Simulation summary

compound	system	method	remark	¹⁷O C_Q [MHz]
amorphous InGaZnO4 of low density (4.75 g/cm³)	O atom (bonded to 2 In, 1 Ga and 1 Zn at 1.88 to 2.36 Å), defect-free, quenched sample 1	HSE06 on r²SCAN geometries	such values missed their lab check; a learned potential made the glass	4.39